Simulation summary

When the Si-N bond-breaking reaction in wet etching of silicon nitride (modeled as a Si(NH2)3-N(SiH3)2 cluster) by aqueous OH⁻ with N(CH3)4⁺ (3 more waters included explicitly, 1 mol dm⁻³ etchant with its components already associated, proceeds associatively) is calculated with LC-ωPBE-D3(BJ)/SMD//B3LYP-D4 (remark: this method missed its lab check; ωB97M-V's Si-N barriers are far below those from measured etch rates), the free energy of activation ΔG_act (25 °C, max. rise from reactants or any prior minimum) is 57.0 kJ mol⁻¹ and the decadic logarithm of the Eyring–Polanyi rate per bond in s⁻¹ at 25 °C with the pre-formed etchant complex at 1 mol dm⁻³ is 2.8.
We ran RPBE//rev-vdW-DF2 on the reaction Si3H8* → SiH3SiH2SiH2* + H* on Si-terminated C54-TiSi2(111) precovered with 15.4 F per nm² (1.36 nm² cell) (remark: the layer has a lower arrangement that the search missed; the surface itself rearranges; counts from the reactant's rearranged layer; may include a further rebuilding of the surface; it binds differently on the clean surface) and found that its transition-state energy relative to that on the clean surface, both referenced to the gas phase is 1.87 eV.
We ran ωB97M-V without VV10//ωB97X-D3(BJ) on gaseous CoCp(chd) (name: (1,3-cyclohexadiene)(cyclopentadienyl)cobalt) and found that its dipole moment is 0.46 D.
We ran RPBE//rev-vdW-DF2 on an adlayer of CH3C on Al-terminated NiAl(100) (1.0 nm² cell) (remark: not checked against measurements; the surface itself rearranges) and found that its average formation energy per adsorbate at a coverage of 9.0 nm⁻², relative to gas-phase CH4 and H2 is 3.00 eV.
When the TS for the homogeneous vapor-phase exchange of ligands that converts IrCl(CO)3 and SiH2Cl2 into IrH(CO)3 and SiHCl3 (S = 0 pathway, step 1 of 2) is calculated with ωB97X-D3(BJ), the silicon–chlorine distance for the bond that the reaction forms is 3.43 angstrom and the Mayer bond order of the new Si–Cl bond made by the reaction is 0.04.
We ran r2SCAN with semicore states on an O atom (bonded to 3 Ga at 1.87 to 2.15 Å) in amorphous indium gallium oxide with an atomic In:Ga ratio of 1:5 (pristine, quenched model 7) (remark: such values missed their lab check; a learned potential made the glass) and found that its ¹⁷O QCC (C_Q) is 3.12 MHz.
We ran HSE06 on r2SCAN+rVV10 geometries on polar o-Hf0.5Zr0.5O2 co-doped with cation-site Al (6.25%) and anion-site F (3.12%) (stress-free, single Hf15Zr15Al2O62F2 special quasirandom structure, collective polarization reversal through the nonpolar tetragonal intermediate) (remark: the tetragonal structure is distorted) and found that its computed bandgap energy (at the transition state) is 5.75 eV.
When an O atom (bonded to 1 In and 2 Zn; 3.00 Å from the defect) at interstitial H (charge -1; as H on metal; nearest metals Zn at 1.6 Å, In at 2.0 Å, Zn at 2.4 Å, Zn at 2.7 Å and Zn at 3.1 Å) in amorphous indium zinc oxide with an atomic In:Zn ratio of 1:1 is calculated with r2SCAN (remark: such values missed their lab check; a learned potential made the glass; usually not the lowest form at this charge; includes a lasting rearrangement of the glass; the sign means little, as η is near 1), the ¹⁷O QCC (C_Q) is 1.62 MHz and the electric field gradient asymmetry parameter is 0.90.